Calculated properties

[HSEsol] orthorhombic Cd2GeAs4 (space group No. 62): computed max. energy gap near EF = 0.601 eV, computed energy gap between occupied and unoccupied states = 0.601 eV